Relaxed structures from a DFT study of W(NtBu)2(NMe2)2 adsorbed on fluorinated rutile SnO2(110), with 4.7 terminal F and 4.7 bridging F per nm²

They can include metastable forms and reference structures, such as a clean host or a free molecule. Learned potentials proposed many of the starting structures, and made any amorphous part.

A slab (C12F32H30N4O112Sn64W), relaxed in r2SCAN+rVV10 with the first 104 atoms held:
255
Lattice="14.4465 0 0 -6.2327 11.8843 0 0 0 38" pbc="T T F"
F 0.001 -0.001 5
F 2.834 1.485 5
F 5.666 2.97 5
F 8.499 4.456 5
F -3.115 5.941 5
F -0.283 7.427 5
F 2.55 8.912 5
F 5.382 10.398 5
F 7.221 0.004 5.769
F 10.053 1.489 5.769
F -1.56 2.974 5.769
F 1.272 4.46 5.769
F 4.104 5.946 5.769
F 6.937 7.431 5.769
F -4.677 8.917 5.769
F -1.844 10.402 5.769
Sn -0.003 0.004 6.896
Sn 2.83 1.49 6.896
Sn 5.662 2.975 6.896
Sn 8.495 4.461 6.896
Sn -3.119 5.946 6.896
Sn -0.287 7.432 6.896
Sn 2.546 8.918 6.896
Sn 5.378 10.403 6.896
O 12.404 0.45 7.004
O 4.869 1.046 7.01
O 0.79 1.935 7.004
O 7.701 2.531 7.01
O 3.623 3.421 7.004
O 10.534 4.017 7.01
O 6.455 4.906 7.004
O -1.08 5.502 7.01
O 9.288 6.392 7.004
O 1.752 6.988 7.01
O -2.326 7.877 7.004
O 4.585 8.473 7.01
O 0.506 9.363 7.004
O 7.417 9.959 7.01
O 3.339 10.848 7.004
O -4.197 11.444 7.01
Sn 8.637 0.747 7.099
Sn 11.469 2.233 7.099
Sn -0.145 3.718 7.099
Sn 2.688 5.204 7.099
Sn 5.52 6.689 7.099
Sn 8.353 8.175 7.099
Sn -3.261 9.661 7.099
Sn -0.429 11.146 7.099
O 7.22 0.006 8.351
O 10.052 1.491 8.351
O -1.562 2.977 8.351
O 1.271 4.463 8.351
O 4.103 5.948 8.351
O 6.936 7.434 8.351
O -4.678 8.919 8.351
O -1.845 10.405 8.351
O -0.003 0.005 8.982
O 2.829 1.491 8.982
O 5.662 2.977 8.982
O 8.494 4.462 8.982
O -3.12 5.948 8.982
O -0.287 7.433 8.982
O 2.546 8.919 8.982
O 5.378 10.404 8.982
Sn 1.414 0.747 10.277
Sn 4.246 2.232 10.277
Sn 7.079 3.718 10.277
Sn 9.912 5.204 10.277
Sn -1.702 6.689 10.277
Sn 1.13 8.175 10.277
Sn 3.963 9.66 10.277
Sn 6.795 11.146 10.277
Sn 7.221 0.004 10.414
O 5.2 0.414 10.362
O 12.073 1.081 10.362
Sn 10.053 1.49 10.414
O 8.033 1.899 10.362
O 0.459 2.567 10.362
Sn -1.561 2.976 10.414
O 10.865 3.385 10.362
O 3.292 4.052 10.362
Sn 1.272 4.461 10.414
O -0.749 4.87 10.362
O 6.125 5.538 10.362
Sn 4.104 5.947 10.414
O 2.084 6.356 10.362
O 8.957 7.024 10.362
Sn 6.937 7.432 10.414
O 4.916 7.842 10.362
O -2.657 8.509 10.362
Sn -4.677 8.918 10.414
O 7.749 9.327 10.362
O 0.176 9.995 10.362
Sn -1.845 10.403 10.414
O -3.865 10.813 10.362
O 3.008 11.48 10.362
O -0.003 0.005 11.594
O 2.83 1.49 11.594
O 5.662 2.976 11.594
O 8.495 4.461 11.594
O -3.119 5.947 11.594
O -0.286 7.433 11.594
O 2.546 8.918 11.594
O 5.378 10.404 11.594
O 7.218 0.004 12.456
O 10.061 1.494 12.46
O -1.555 2.978 12.471
O 1.269 4.461 12.47
O 4.104 5.945 12.466
O 6.935 7.433 12.466
O -4.676 8.918 12.469
O -1.855 10.399 12.465
Sn -0.002 0.008 13.627
Sn 2.829 1.489 13.63
Sn 5.661 2.975 13.622
Sn 8.498 4.462 13.623
Sn -3.119 5.948 13.63
Sn -0.287 7.429 13.631
Sn 2.543 8.917 13.623
Sn 5.38 10.403 13.62
O 12.423 0.416 13.715
Sn 8.642 0.75 13.747
O 4.851 1.079 13.711
O 0.811 1.9 13.721
O 7.684 2.565 13.711
O 3.641 3.381 13.72
O 10.518 4.052 13.712
O 6.477 4.867 13.726
O -1.1 5.536 13.723
O 9.309 6.355 13.72
O 1.732 7.024 13.72
O -2.306 7.841 13.724
O 4.562 8.51 13.723
O 0.521 9.327 13.709
O 7.401 9.998 13.719
O 3.357 10.814 13.709
O -4.217 11.48 13.721
Sn 11.475 2.237 13.773
Sn -0.145 3.718 13.79
Sn 2.686 5.202 13.779
Sn 5.519 6.689 13.778
Sn 8.354 8.176 13.778
Sn -3.264 9.66 13.787
Sn -0.437 11.141 13.755
O 7.225 0.001 15.06
O 10.047 1.497 15.084
O 12.876 2.966 15.116
O 1.269 4.46 15.105
O 4.103 5.942 15.093
O 6.938 7.433 15.091
O -4.675 8.916 15.102
O -1.838 10.415 15.103
O -0.011 0.031 15.719
O 2.839 1.474 15.724
O 5.667 2.954 15.708
O 8.517 4.442 15.709
O 11.333 5.932 15.724
O -0.29 7.437 15.724
O 2.523 8.937 15.709
O 5.375 10.42 15.698
Sn 7.076 3.729 16.923
Sn 3.967 9.648 16.919
Sn 6.796 11.146 16.937
Sn 1.415 0.749 16.972
Sn 4.247 2.233 16.955
Sn 9.911 5.21 16.961
Sn -1.703 6.688 16.968
Sn 1.131 8.167 16.963
Sn 10.034 1.497 17.144
O 8.002 1.923 17.115
O 0.472 2.528 17.123
O 3.313 4.014 17.099
O -0.775 4.898 17.122
O 6.148 5.506 17.087
O 2.07 6.392 17.104
O 8.971 6.988 17.105
O 4.894 7.871 17.074
O -2.632 8.479 17.12
O 7.732 9.366 17.085
O 0.205 9.967 17.128
O -3.878 10.851 17.114
O 3.045 11.456 17.094
Sn 1 11.873 17.093
O 5.222 0.457 17.16
O 12.046 1.033 17.183
Sn 12.884 2.972 17.193
O 10.822 3.398 17.17
Sn 1.272 4.461 17.181
Sn 4.106 5.942 17.169
Sn 6.934 7.439 17.165
Sn -4.678 8.918 17.178
Sn -1.847 10.406 17.178
F 14.427 0.001 18.313
F 2.849 1.486 18.321
F 5.674 2.998 18.302
F 8.487 4.455 18.3
F 11.322 5.942 18.319
F -0.283 7.435 18.321
F 2.56 8.94 18.307
F 5.382 10.367 18.273
F 12.822 2.923 19.114
F 1.276 4.463 19.094
F 4.129 5.948 19.086
F 6.901 7.465 19.083
F -4.682 8.93 19.092
F -1.78 10.465 19.105
F 1.255 11.784 19.073
F 9.735 1.475 19.187
H 0.1 9.398 20.17
H 6.261 11.298 20.221
H 11.699 1.003 20.349
H 7.073 3.985 20.265
H 5.633 0.83 20.476
H 5.158 9.344 20.477
H 5.34 2.591 20.632
N 4.221 11.209 20.711
N 7.337 1.994 20.815
H 8.734 3.551 20.769
H 1.507 8.475 20.755
C 5.512 11.881 20.759
W 8.739 0.425 20.892
H 3.426 9.276 20.882
C 5.928 1.743 20.994
C 7.676 3.384 20.957
C 0.561 8.934 21.042
C 4.355 9.809 21.058
H -0.103 8.143 21.398
N 1.545 11.069 21.632
H -1.173 10.879 21.68
H 12.087 0.061 21.8
H 7.429 3.756 21.962
H 5.686 1.619 22.06
H 4.632 9.702 22.118
C 0.753 9.983 22.146
N 9.453 1.382 22.238
C -0.623 10.529 22.553
H -1.197 9.721 23.011
H 2.448 9.013 23.104
H -0.527 11.339 23.278
H 11.21 2.998 23.419
C 1.454 9.375 23.365
H 9.631 3.79 23.458
C 9.545 1.63 23.64
H 0.869 8.532 23.736
H 11.401 0.505 23.849
H 7.517 2.389 23.835
C 10.224 2.981 23.885
H 3.698 11.409 24.036
H 7.664 0.639 24.074
C 10.388 0.492 24.249
H 1.546 10.111 24.167
C 8.14 1.601 24.26
H 10.336 3.163 24.956
H 10.443 0.633 25.331
H 8.212 1.763 25.337

A slab (C12F32H30N4O112Sn64W), relaxed in r2SCAN+rVV10 with the first 104 atoms held:
255
Lattice="14.4465 0 0 -6.2327 11.8843 0 0 0 38" pbc="T T F"
F 0.001 -0.001 5
F 2.834 1.485 5
F 5.666 2.97 5
F 8.499 4.456 5
F -3.115 5.941 5
F -0.283 7.427 5
F 2.55 8.912 5
F 5.382 10.398 5
F 7.221 0.004 5.769
F 10.053 1.489 5.769
F -1.56 2.974 5.769
F 1.272 4.46 5.769
F 4.104 5.946 5.769
F 6.937 7.431 5.769
F -4.677 8.917 5.769
F -1.844 10.402 5.769
Sn -0.003 0.004 6.896
Sn 2.83 1.49 6.896
Sn 5.662 2.975 6.896
Sn 8.495 4.461 6.896
Sn -3.119 5.946 6.896
Sn -0.287 7.432 6.896
Sn 2.546 8.918 6.896
Sn 5.378 10.403 6.896
O 12.404 0.45 7.004
O 4.869 1.046 7.01
O 0.79 1.935 7.004
O 7.701 2.531 7.01
O 3.623 3.421 7.004
O 10.534 4.017 7.01
O 6.455 4.906 7.004
O -1.08 5.502 7.01
O 9.288 6.392 7.004
O 1.752 6.988 7.01
O -2.326 7.877 7.004
O 4.585 8.473 7.01
O 0.506 9.363 7.004
O 7.417 9.959 7.01
O 3.339 10.848 7.004
O -4.197 11.444 7.01
Sn 8.637 0.747 7.099
Sn 11.469 2.233 7.099
Sn -0.145 3.718 7.099
Sn 2.688 5.204 7.099
Sn 5.52 6.689 7.099
Sn 8.353 8.175 7.099
Sn -3.261 9.661 7.099
Sn -0.429 11.146 7.099
O 7.22 0.006 8.351
O 10.052 1.491 8.351
O -1.562 2.977 8.351
O 1.271 4.463 8.351
O 4.103 5.948 8.351
O 6.936 7.434 8.351
O -4.678 8.919 8.351
O -1.845 10.405 8.351
O -0.003 0.005 8.982
O 2.829 1.491 8.982
O 5.662 2.977 8.982
O 8.494 4.462 8.982
O -3.12 5.948 8.982
O -0.287 7.433 8.982
O 2.546 8.919 8.982
O 5.378 10.404 8.982
Sn 1.414 0.747 10.277
Sn 4.246 2.232 10.277
Sn 7.079 3.718 10.277
Sn 9.912 5.204 10.277
Sn -1.702 6.689 10.277
Sn 1.13 8.175 10.277
Sn 3.963 9.66 10.277
Sn 6.795 11.146 10.277
Sn 7.221 0.004 10.414
O 5.2 0.414 10.362
O 12.073 1.081 10.362
Sn 10.053 1.49 10.414
O 8.033 1.899 10.362
O 0.459 2.567 10.362
Sn -1.561 2.976 10.414
O 10.865 3.385 10.362
O 3.292 4.052 10.362
Sn 1.272 4.461 10.414
O -0.749 4.87 10.362
O 6.125 5.538 10.362
Sn 4.104 5.947 10.414
O 2.084 6.356 10.362
O 8.957 7.024 10.362
Sn 6.937 7.432 10.414
O 4.916 7.842 10.362
O -2.657 8.509 10.362
Sn -4.677 8.918 10.414
O 7.749 9.327 10.362
O 0.176 9.995 10.362
Sn -1.845 10.403 10.414
O -3.865 10.813 10.362
O 3.008 11.48 10.362
O -0.003 0.005 11.594
O 2.83 1.49 11.594
O 5.662 2.976 11.594
O 8.495 4.461 11.594
O -3.119 5.947 11.594
O -0.286 7.433 11.594
O 2.546 8.918 11.594
O 5.378 10.404 11.594
O 7.22 0.006 12.461
O 10.053 1.491 12.462
O -1.561 2.975 12.462
O 1.269 4.46 12.461
O 4.103 5.944 12.458
O 6.939 7.433 12.458
O -4.675 8.919 12.461
O -1.845 10.403 12.462
Sn -0.003 0.005 13.629
Sn 2.828 1.488 13.626
Sn 5.662 2.975 13.622
Sn 8.498 4.462 13.625
Sn -3.118 5.947 13.631
Sn -0.287 7.432 13.629
Sn 2.546 8.918 13.628
Sn 5.378 10.403 13.628
O 12.424 0.413 13.705
O 4.848 1.081 13.704
O 0.808 1.899 13.702
O 7.684 2.568 13.705
O 3.64 3.383 13.703
O 10.517 4.053 13.702
O 6.476 4.871 13.702
O -1.098 5.538 13.705
O 9.309 6.358 13.7
O 1.733 7.023 13.703
O -2.306 7.841 13.704
O 4.566 8.508 13.7
O 0.526 9.326 13.704
O 7.399 9.995 13.703
O 3.358 10.812 13.704
O -4.216 11.478 13.702
Sn 8.637 0.748 13.775
Sn 11.47 2.233 13.776
Sn -0.146 3.718 13.777
Sn 2.685 5.202 13.77
Sn 5.521 6.689 13.765
Sn 8.356 8.177 13.77
Sn -3.26 9.661 13.776
Sn -0.429 11.146 13.775
O 7.222 0.002 15.082
O 10.054 1.489 15.084
O -1.56 2.977 15.087
O 1.272 4.462 15.085
O 4.103 5.948 15.073
O 6.936 7.435 15.073
O 9.769 8.915 15.085
O -1.845 10.402 15.085
O -0.003 0.004 15.708
O 2.82 1.485 15.702
O 5.66 2.976 15.693
O 8.505 4.469 15.699
O -3.118 5.948 15.711
O -0.287 7.43 15.708
O 2.547 8.916 15.704
O 5.379 10.401 15.706
Sn 4.243 2.227 16.926
Sn 7.084 3.719 16.922
Sn 1.128 8.175 16.947
Sn 3.961 9.663 16.948
Sn 6.794 11.147 16.949
Sn 1.411 0.745 16.956
Sn 9.915 5.204 16.956
Sn -1.701 6.689 16.956
O 5.18 0.449 17.07
O 12.09 1.046 17.081
O 8.013 1.935 17.063
O 0.481 2.532 17.085
O 10.848 3.421 17.08
O 3.315 4.014 17.076
O -0.761 4.907 17.09
O 6.146 5.502 17.058
Sn 4.108 5.943 17.141
O 2.072 6.392 17.092
O 8.971 6.985 17.091
Sn 6.934 7.433 17.142
O 4.893 7.876 17.079
O -2.639 8.473 17.085
O 7.728 9.359 17.083
O 0.195 9.961 17.084
O -3.886 10.846 17.084
O 3.024 11.445 17.086
Sn 7.22 0.006 17.16
Sn 10.052 1.492 17.163
Sn -1.561 2.975 17.166
Sn 1.274 4.46 17.165
Sn -4.677 8.917 17.163
Sn -1.845 10.403 17.164
F 14.441 0.001 18.3
F 2.835 1.495 18.295
F 5.666 2.978 18.276
F 8.486 4.448 18.29
F -3.118 5.949 18.304
F -0.281 7.433 18.3
F 2.537 8.924 18.291
F 5.382 10.405 18.294
F 7.201 0.051 19.074
F 10.03 1.501 19.074
F -1.557 2.98 19.075
F 1.329 4.461 19.08
F 4.15 5.917 19.062
F 6.889 7.412 19.06
F 9.755 8.902 19.077
F -1.845 10.414 19.075
H 4.019 3.457 19.931
H 4.644 8.218 19.919
H 8.632 6.309 20.064
H 2.424 6.929 20.301
H 6.402 2.639 20.366
H 3.834 9.695 20.519
H 10.192 6.708 20.802
C 4.41 8.811 20.802
C 9.25 6.177 20.949
H 1.681 8.424 20.922
C 3.957 3.583 21.018
H 7.633 8.382 21.022
H 9.453 5.116 21.104
H 3.219 4.359 21.203
C 2.261 7.538 21.19
H 5.35 9.136 21.249
H 3.63 2.629 21.447
C 6.254 2.908 21.418
N 5.257 3.956 21.538
H 7.208 3.233 21.831
C 3.608 7.966 21.792
H 9.168 8.807 21.778
H 5.919 1.998 21.93
H 1.687 6.951 21.91
C 8.234 8.263 21.922
N 4.34 6.784 22.142
C 8.522 6.781 22.166
N 7.304 6.052 22.363
W 5.595 5.612 22.55
H 7.7 8.687 22.776
H 2.809 9.672 22.847
C 3.369 8.766 23.085
H 10.332 7.124 23.296
C 9.386 6.597 23.423
H 4.321 9.048 23.537
H 9.598 5.539 23.592
H 2.794 8.178 23.802
H 8.876 7.002 24.299
N 5.363 5.269 24.472
H 3.309 5.7 24.478
H 7.365 4.745 24.813
C 4.089 5.371 25.16
C 6.422 4.805 25.349
H 3.806 4.402 25.588
H 6.177 3.818 25.759
H 4.163 6.09 25.987
H 6.54 5.494 26.195

A slab (C12F32H30N4O112Sn64W), relaxed in r2SCAN+rVV10 with the first 104 atoms held:
255
Lattice="14.4465 0 0 -6.2327 11.8843 0 0 0 38" pbc="T T F"
F 0.001 -0.001 5
F 2.834 1.485 5
F 5.666 2.97 5
F 8.499 4.456 5
F -3.115 5.941 5
F -0.283 7.427 5
F 2.55 8.912 5
F 5.382 10.398 5
F 7.221 0.004 5.769
F 10.053 1.489 5.769
F -1.56 2.974 5.769
F 1.272 4.46 5.769
F 4.104 5.946 5.769
F 6.937 7.431 5.769
F -4.677 8.917 5.769
F -1.844 10.402 5.769
Sn -0.003 0.004 6.896
Sn 2.83 1.49 6.896
Sn 5.662 2.975 6.896
Sn 8.495 4.461 6.896
Sn -3.119 5.946 6.896
Sn -0.287 7.432 6.896
Sn 2.546 8.918 6.896
Sn 5.378 10.403 6.896
O 12.404 0.45 7.004
O 4.869 1.046 7.01
O 0.79 1.935 7.004
O 7.701 2.531 7.01
O 3.623 3.421 7.004
O 10.534 4.017 7.01
O 6.455 4.906 7.004
O -1.08 5.502 7.01
O 9.288 6.392 7.004
O 1.752 6.988 7.01
O -2.326 7.877 7.004
O 4.585 8.473 7.01
O 0.506 9.363 7.004
O 7.417 9.959 7.01
O 3.339 10.848 7.004
O -4.197 11.444 7.01
Sn 8.637 0.747 7.099
Sn 11.469 2.233 7.099
Sn -0.145 3.718 7.099
Sn 2.688 5.204 7.099
Sn 5.52 6.689 7.099
Sn 8.353 8.175 7.099
Sn -3.261 9.661 7.099
Sn -0.429 11.146 7.099
O 7.22 0.006 8.351
O 10.052 1.491 8.351
O -1.562 2.977 8.351
O 1.271 4.463 8.351
O 4.103 5.948 8.351
O 6.936 7.434 8.351
O -4.678 8.919 8.351
O -1.845 10.405 8.351
O -0.003 0.005 8.982
O 2.829 1.491 8.982
O 5.662 2.977 8.982
O 8.494 4.462 8.982
O -3.12 5.948 8.982
O -0.287 7.433 8.982
O 2.546 8.919 8.982
O 5.378 10.404 8.982
Sn 1.414 0.747 10.277
Sn 4.246 2.232 10.277
Sn 7.079 3.718 10.277
Sn 9.912 5.204 10.277
Sn -1.702 6.689 10.277
Sn 1.13 8.175 10.277
Sn 3.963 9.66 10.277
Sn 6.795 11.146 10.277
Sn 7.221 0.004 10.414
O 5.2 0.414 10.362
O 12.073 1.081 10.362
Sn 10.053 1.49 10.414
O 8.033 1.899 10.362
O 0.459 2.567 10.362
Sn -1.561 2.976 10.414
O 10.865 3.385 10.362
O 3.292 4.052 10.362
Sn 1.272 4.461 10.414
O -0.749 4.87 10.362
O 6.125 5.538 10.362
Sn 4.104 5.947 10.414
O 2.084 6.356 10.362
O 8.957 7.024 10.362
Sn 6.937 7.432 10.414
O 4.916 7.842 10.362
O -2.657 8.509 10.362
Sn -4.677 8.918 10.414
O 7.749 9.327 10.362
O 0.176 9.995 10.362
Sn -1.845 10.403 10.414
O -3.865 10.813 10.362
O 3.008 11.48 10.362
O -0.003 0.005 11.594
O 2.83 1.49 11.594
O 5.662 2.976 11.594
O 8.495 4.461 11.594
O -3.119 5.947 11.594
O -0.286 7.433 11.594
O 2.546 8.918 11.594
O 5.378 10.404 11.594
O 7.214 0.003 12.456
O 10.063 1.495 12.458
O -1.552 2.98 12.472
O 1.269 4.461 12.473
O 4.104 5.946 12.469
O 6.935 7.435 12.469
O -4.676 8.918 12.472
O -1.857 10.399 12.468
Sn -0.001 0.009 13.627
Sn 2.829 1.489 13.631
Sn 5.66 2.976 13.62
Sn 8.498 4.463 13.622
Sn -3.119 5.949 13.632
Sn -0.288 7.43 13.633
Sn 2.541 8.917 13.62
Sn 5.381 10.404 13.617
O 12.423 0.417 13.721
Sn 8.64 0.75 13.737
O 4.85 1.079 13.719
O 0.81 1.902 13.727
O 7.684 2.566 13.717
O 3.641 3.382 13.729
O 10.519 4.053 13.717
O 6.478 4.868 13.736
O -1.101 5.537 13.732
O 9.308 6.356 13.727
O 1.731 7.024 13.727
O -2.307 7.842 13.732
O 4.561 8.512 13.735
O 0.52 9.327 13.714
O 7.401 9.999 13.727
O 3.357 10.815 13.716
O -4.216 11.48 13.728
Sn 11.478 2.239 13.768
Sn -0.144 3.72 13.795
Sn 2.686 5.203 13.782
Sn 5.519 6.69 13.781
Sn 8.353 8.177 13.781
Sn -3.265 9.66 13.792
Sn -0.44 11.14 13.757
O 7.226 0.004 15.062
O 10.044 1.499 15.079
O 12.873 2.967 15.126
O 1.269 4.462 15.115
O 4.104 5.942 15.101
O 6.938 7.433 15.099
O -4.675 8.916 15.113
O -1.837 10.415 15.114
O -0.008 0.036 15.725
O 2.837 1.474 15.73
O 5.669 2.953 15.713
O 8.523 4.441 15.716
O 11.332 5.933 15.734
O -0.293 7.438 15.732
O 2.513 8.939 15.711
O 5.375 10.427 15.7
Sn 7.076 3.734 16.919
Sn 3.965 9.646 16.904
Sn 6.798 11.149 16.936
Sn 1.415 0.751 16.981
Sn 4.245 2.236 16.954
Sn 9.91 5.215 16.972
Sn -1.705 6.69 16.977
Sn 1.128 8.166 16.969
Sn 10.033 1.499 17.122
O 8.004 1.925 17.146
O 0.471 2.529 17.141
O 3.315 4.016 17.116
O -0.777 4.898 17.146
O 6.149 5.51 17.108
O 2.07 6.394 17.122
O 8.966 6.99 17.13
O 4.892 7.873 17.084
O -2.633 8.483 17.145
O 7.728 9.369 17.099
O -3.877 10.854 17.136
O 3.046 11.457 17.114
Sn 1 11.873 17.088
O 5.225 0.461 17.179
O 12.04 1.033 17.199
Sn 12.884 2.973 17.204
O 10.817 3.397 17.198
Sn 1.271 4.462 17.192
Sn 4.105 5.944 17.175
Sn 6.933 7.443 17.172
Sn -4.68 8.921 17.189
O 0.208 9.97 17.151
Sn -1.847 10.409 17.191
F 14.42 0.003 18.327
F 2.854 1.489 18.335
F 5.681 2.994 18.314
F 8.479 4.453 18.317
F 11.32 5.943 18.336
F -0.283 7.439 18.336
F 2.566 8.948 18.315
F 5.367 10.379 18.284
F 12.813 2.89 19.131
F 1.28 4.462 19.109
F 4.135 5.959 19.099
F 6.875 7.496 19.097
F 9.752 8.941 19.107
F -1.762 10.484 19.125
F 1.269 11.807 19.092
F 9.722 1.433 19.227
H 11.798 0.88 20.139
H 0.127 9.39 20.208
H 5.568 0.753 20.283
H 6.859 3.931 20.264
H 6.383 11.176 20.331
H 5.231 9.291 20.395
H 5.18 2.474 20.635
H 8.562 3.528 20.674
H 1.552 8.465 20.738
H 3.466 9.249 20.699
N 4.314 11.16 20.7
C 5.597 11.832 20.703
N 7.206 1.94 20.799
W 8.758 0.44 20.881
C 5.805 1.622 20.901
C 7.517 3.34 20.906
C 4.402 9.742 20.946
C 0.615 8.921 21.062
H -0.034 8.123 21.429
N 1.603 11.063 21.65
H 12.067 0.208 21.741
H -1.109 10.834 21.777
H 5.598 1.343 21.942
H 7.321 3.665 21.938
H 4.605 9.594 22.017
N 9.486 1.373 22.198
C 0.84 9.958 22.169
C -0.526 10.487 22.629
H 2.564 8.974 23.06
H -1.075 9.67 23.101
H 11.225 3.091 23.258
H 9.618 3.818 23.338
C 1.584 9.343 23.36
H -0.414 11.292 23.358
C 9.632 1.663 23.598
H 1.01 8.5 23.749
H 11.541 0.637 23.799
H 7.584 2.356 23.839
C 10.262 3.048 23.767
H 3.889 11.479 24.041
H 7.805 0.623 24.131
C 10.536 0.588 24.219
H 1.711 10.075 24.16
C 8.252 1.608 24.268
H 10.412 3.274 24.825
H 10.612 0.752 25.295
H 8.349 1.81 25.336
